Formula & Case & Theory & Remark & Result \\
\hline
aqueous cleavage of the Si-O bond of SiH2(OH)-OSiH3 (a cluster model of hydrogen silsesquioxane) by water (helped by H3PO4) & with 3 extra explicit water molecules and 1 M etchant, via an associative route & r2SCAN-D4/SMD//B3LYP-D4 & this method missed its lab check & ΔG‡(25 °C, largest rise from reactants or any earlier minimum) 58.1 kJ/mol; log10 of the Eyring rate constant per bond (s⁻¹) at 25 °C and 1 M etchant 2.6 \\
F⁻ attack on GeH3-OH with Ge–O bond breaking in aqueous medium & with 3 extra explicit water molecules and 1 M etchant, via an associative route & DLPNO-CCSD(T)/CBS//B3LYP-D4 plus ωB97M-V/SMD solvation & this method missed its lab check; rough, as its top isn't a saddle & ΔG‡(25 °C, largest rise from reactants or any earlier minimum) 90.2 kJ/mol; log10 of the Eyring rate constant per bond (s⁻¹) at 25 °C and 1 M etchant -3.0 \\
Ge-H bond cleavage in Ge(SiH3)2F-H (SiGe cluster model) by aqueous HF2⁻ & plus 3 explicit H2O, etchant conc. 1 M, proceeding associatively on a path other than the lowest found & LC-ωPBE-D3(BJ)/SMD//B3LYP-D4 & this method missed its lab check; rough, as a constrained structure stands in for a saddle; ωB97M-V's barriers for Ge and SiGe are far above those from measured etch rates & ΔG‡(25 °C, largest rise from reactants or any earlier minimum) 125.9 kJ/mol \\
Si–N bond cleavage by HF together with H3O⁺ in the silicon nitride cluster model Si(NH2)3-NHSiH3 in aqueous solution & associative route in 1 M pre-associated etchant with 3 extra explicit solvent waters, an alternative to the lowest-lying route located & LC-ωPBE-D3(BJ)/SMD//B3LYP-D4 & this method missed its lab check; ωB97M-V's Si-N barriers are far below those from measured etch rates & ΔG‡(25 °C, largest rise from reactants or any earlier minimum) 68.2 kJ/mol \\
breaking of the Ge-Si bond in a cluster model of SiGe, GeH(GeH3)(SiH3)-SiH3, on reaction with F⁻ in the aqueous phase & 3 additional explicit water molecules, 1 M etchant, direct pathway without adduct formation & r2SCAN-D4/SMD//B3LYP-D4 & this method missed its lab check; ωB97M-V's barriers for Ge and SiGe are far above those from measured etch rates & ΔG‡(25 °C, largest rise from reactants or any earlier minimum) 181.3 kJ/mol; log10 of the Eyring rate constant per bond (s⁻¹) at 25 °C and 1 M etchant -19.0 \\
Si–O scission (cluster: Si(CH3)(OH)2-OSiH3, model for: low-k OSG, etchant: HF, solvent: water) & with 3 extra explicit water molecules and 1 M etchant, via an associative route & DLPNO-CCSD(T)/CBS//B3LYP-D4 plus ωB97M-V/SMD solvation & this method missed its lab check & ΔG‡(25 °C, largest rise from reactants or any earlier minimum) 80.8 kJ/mol; log10 of the Eyring rate constant per bond (s⁻¹) at 25 °C and 1 M etchant -1.4 \\
the aqueous cleavage of the Si-Cl bond of Si(SiH3)3-Cl (a cluster model of silicon after a halogen's etch) by water (helped by HF) & 3 further explicit waters, etchant at 1 mol/L, an alternative to the lowest path found, direct path with no adduct & r2SCAN-D4/SMD//B3LYP-D4 & this method missed its lab check & ΔG‡(25 °C, largest rise from reactants or any earlier minimum) 39.9 kJ/mol \\
aqueous cleavage of the Si-O bond of SiH(OH)2-OSiH3 (a cluster model of hydrogen silsesquioxane) by water (helped by H3PO4) & with 3 extra explicit water molecules and 1 M etchant, via an associative route & r2SCAN-D4/SMD//B3LYP-D4 & this method missed its lab check & ΔG‡(25 °C, largest rise from reactants or any earlier minimum) 69.0 kJ/mol; log10 of the Eyring rate constant per bond (s⁻¹) at 25 °C and 1 M etchant 0.7 \\